Simulation summary

| compound | symmetry | case | theory | result |
|---|---|---|---|---|
| Co2PtNiAlSi | No. 24 | (100)-plane biaxial strain: -0.5% | r²SCAN | largest Al–ligand distance in the first coordination shell 2.437 Å; out-of-plane strain ε_⊥ for the (100) orientation 0.491 % |
| Al2NP | No. 31 | external pressure of 3 GPa | r²SCAN | largest Al–ligand distance in the first coordination shell 2.000 Å; dilatation ΔV/V -2.299 % |
| AlBNP | No. 25 | - | r²SCAN | largest Al–ligand distance in the first coordination shell 1.907 Å |